With r²SCAN, we obtain for V6RuSi (space group Pm-3) a ⟨V_Bader⟩(V) of 11.0 Å³, a ⟨V_Bader⟩(Ru) of 20.3 Å³ and a ⟨V_Bader⟩(Si) of 17.9 Å³.
Calculations on monoclinic CsRbTiSe2S (space group C2/m) with r²SCAN+rVV10 yield a ⟨V_Bader⟩(Cs) of 39.9 Å³, a ⟨V_Bader⟩(Rb) of 29.3 Å³, a ⟨V_Bader⟩(Ti) of 10.9 Å³, a ⟨V_Bader⟩(Se) of 43.0 Å³ and a ⟨V_Bader⟩(S) of 40.0 Å³.
Calculations on tetragonal HfCuSi (space group P4/nmm) with r²SCAN yield a ⟨V_Bader⟩(Hf) of 14.7 Å³, a ⟨V_Bader⟩(Cu) of 12.5 Å³ and a ⟨V_Bader⟩(Si) of 18.2 Å³.
With r²SCAN, we obtain for tetragonal K3GeF7 (space group P4/mbm) a ⟨V_Bader⟩(K) of 19.2 Å³, a ⟨V_Bader⟩(Ge) of 5.3 Å³ and a ⟨V_Bader⟩(F) of 15.1 Å³.
With r²SCAN, we obtain for orthorhombic BaSi2O2N2 (space group Cmc21) a ⟨V_Bader⟩(Ba) of 23.1 Å³, a ⟨V_Bader⟩(Si) of 3.0 Å³, a ⟨V_Bader⟩(O) of 15.8 Å³ and a ⟨V_Bader⟩(N) of 16.0 Å³.
Calculations on Ba2HfZrS6 (space group Fm-3m) with r²SCAN+rVV10 yield a ⟨V_Bader⟩(Ba) of 27.6 Å³, a ⟨V_Bader⟩(Hf) of 11.7 Å³, a ⟨V_Bader⟩(Zr) of 11.9 Å³ and a ⟨V_Bader⟩(S) of 28.4 Å³.
With r²SCAN+rVV10, we obtain for orthorhombic H3PO3 (space group Pna21) a ⟨V_Bader⟩(H) of 3.8 Å³, a ⟨V_Bader⟩(P) of 3.8 Å³ and a ⟨V_Bader⟩(O) of 17.9 Å³.
With r²SCAN+rVV10, we obtain for monoclinic Sn2OF2 (space group C2/m) a ⟨V_Bader⟩(Sn) of 22.7 Å³, a ⟨V_Bader⟩(O) of 15.3 Å³ and a ⟨V_Bader⟩(F) of 14.6 Å³.
With r²SCAN+rVV10, we obtain for orthorhombic UP2S7 (space group Fddd) a ⟨V_Bader⟩(U) of 18.9 Å³, a ⟨V_Bader⟩(P) of 10.0 Å³ and a ⟨V_Bader⟩(S) of 28.5 Å³.
With r²SCAN+U, we obtain for GaPuO3 (space group Pnma) a ⟨V_Bader⟩(Ga) of 6.6 Å³, a ⟨V_Bader⟩(Pu) of 17.0 Å³ and a ⟨V_Bader⟩(O) of 11.3 Å³.
With r²SCAN+rVV10, we obtain for trigonal YInSnCl6 (space group P312) a ⟨V_Bader⟩(Y) of 14.0 Å³, a ⟨V_Bader⟩(In) of 31.6 Å³, a ⟨V_Bader⟩(Sn) of 22.4 Å³ and a ⟨V_Bader⟩(Cl) of 34.9 Å³.
Calculations on monoclinic Fe(SCN)2 (iron(II) thiocyanate) (space group C2/m) with r²SCAN+rVV10 yield a ⟨V_Bader⟩(Fe) of 10.4 Å³, a ⟨V_Bader⟩(C) of 9.8 Å³, a ⟨V_Bader⟩(N) of 17.7 Å³ and a ⟨V_Bader⟩(S) of 24.7 Å³.
With r²SCAN, we obtain for monoclinic Rh2Pt5Cu2 (space group C2/m) a ⟨V_Bader⟩(Rh) of 13.8 Å³, a ⟨V_Bader⟩(Pt) of 16.0 Å³ and a ⟨V_Bader⟩(Cu) of 10.2 Å³.
Calculations on cubic YbGa (space group Pm-3m) with r²SCAN yield a ⟨V_Bader⟩(Yb) of 17.4 Å³ and a ⟨V_Bader⟩(Ga) of 27.8 Å³.
With r²SCAN, we obtain for orthorhombic MoCr2B4 (space group Immm) a ⟨V_Bader⟩(Mo) of 11.3 Å³, a ⟨V_Bader⟩(Cr) of 9.1 Å³ and a ⟨V_Bader⟩(B) of 7.9 Å³.
With r²SCAN+rVV10, we obtain for triclinic C15H14BrNO4 (space group P1) a ⟨V_Bader⟩(C) of 8.3 Å³, a ⟨V_Bader⟩(H) of 6.4 Å³, a ⟨V_Bader⟩(O) of 16.3 Å³, a ⟨V_Bader⟩(N) of 11.5 Å³ and a ⟨V_Bader⟩(Br) of 33.1 Å³.